{"compound": "amorphous InGaZnO4 with an OH coverage of 6.9 nm⁻²", "system": "etch step *In + *OH + HF(g) + H2O(g) → *In-F + H2O(g) + H2O(g) (HF turning OH into H2O, with H2O as the proton's relay, with its F going to In), 1.16 nm² surface cell", "method": "HSE06-D3(BJ)//r2SCAN+rVV10", "remark": "not checked against measurements; a barrierless path may exist; a higher saddle may lie on the way; one patch of a glass that a learned potential made; the saddle covers only a later part of the step; the saddle covers only part of the step; the surface is metastable, as it has a lower form", "reverse barrier height referenced to the adsorbed products [eV]": 0.13}
{"compound": "α-quartz SiO2", "space_group": "P3221", "system": "Ge on Si's site next to Ge on Si's site, charge -1, spin 1/2, about C1 symmetry, nucleus: Si with 4 O at 1.58 to 1.63 Å, 3.2 Å from the atom with the most spin", "method": "DFT-HSE06", "remark": "this charge is never the stable one; the isotropic part lacks core polarization", "isotropic part of the ²⁹Si hyperfine tensor [MHz]": -20.3, "²⁹Si dipolar hyperfine coupling T (A∥ = a_iso + 2T) [MHz]": -1.04}